compound, space group, theory, remark, result
Cu2NiPd2, "C2/m, No. 12", r²SCAN, -, shear modulus 55.5 GPa; Young's modulus 150 GPa; Poisson ratio 0.36; density 10.3 g/cm³; hydrostatic bulk modulus 174 GPa; universal anisotropy index 1.7
AlCuZr2, "P4/mmm, No. 123", r²SCAN, -, nearest neighbours (Zr–Cu) 2.83 Å; nearest neighbours (Zr–Al) 2.97 Å
β-chromic phosphate, "Cmcm, No. 63", r2SCAN+U, -, mean Bader charge (Cr) 1.98 e; mean Bader charge (P) 3.88 e; mean Bader charge (O) -1.47 e
Cr2PdPt5, "Pbam, No. 55", r²SCAN, -, "sizes of spin moments (with spin-orbit coupling, Cr) 3.26 μB"
zeta-V2O5, C2/m, r²SCAN, -, elastic constant (C46) -9.5 GPa
AuIn3Mg4, "P4/mmm, No. 123", r²SCAN, "metallic, and in good metals electrons carry most of the heat", bulk over shear modulus 4.10; longitudinal sound speed 3.35 km/s; transverse sound speed 1.44 km/s; mean sound speed 1.63 km/s; Debye temperature 174 K; minimum lattice thermal conductivity 0.45 W/(m K)
Ag3GeSn2Te6, "C2/m, No. 12", r2SCAN+rVV10, "metallic, and in good metals electrons carry most of the heat", bulk over shear modulus 2.17; longitudinal sound speed 3.66 km/s; transverse sound speed 1.96 km/s; mean sound speed 2.19 km/s; Debye temperature 218 K; minimum lattice thermal conductivity 0.48 W/(m K)
C15H13IN2OS, "P-1, No. 2", r2SCAN+rVV10 shifted to the HSE06 gap, -, onset of direct absorption at 1 per μm 3.27 eV; computed onset above band gap 0.21 eV; onset of direct absorption at 10 per μm 3.80 eV; direct absorption at 589 nm 0.00 per μm; efficiency of an ideal solar cell 0.5 μm thick by direct absorption 2.3 %
Al2CaO6Si, "Cc, No. 9", HSE06, -, computed band gap 6.7 eV
AlMgZn2, "Cmcm, No. 63", r²SCAN, -, formation energy 0.0 eV/atom
Bi2Cu2ZrO4S2, I4/mmm, r²SCAN, -, distance to the next valence band 0.44 eV
aluminium bromide (AlBr3), "C2/m, No. 12", HSE06, -, computed band gap 4.8 eV
AlIr2LaTa, "I-4m2, No. 119", r²SCAN, -, elastic constant (C11) 172 GPa; elastic constant (C12) 149 GPa; elastic constant (C13) 142 GPa; elastic constant (C33) 198 GPa; elastic constant (C44) 16.3 GPa; elastic constant (C66) 34.5 GPa
Co2GaSc, "P4/mmm, No. 123", r²SCAN, -, plasma frequency 0.75 eV; rms Fermi velocity 2.80 ×10⁵ m/s; resistivity times mean free path 276 ×10⁻¹⁶ Ω m²; lowest plasma frequency 0.75 eV; highest plasma frequency 0.77 eV; resistivity times mean free path along best axis 256 ×10⁻¹⁶ Ω m²
Cu2S2SeZr, "C2/m, No. 12", HSE06, -, computed band gap 1.2 eV
BaPtSb, "P63/mmc, No. 194", r2SCAN+rVV10, -, resistivity times mean free path along worst axis 96.2 ×10⁻¹⁶ Ω m²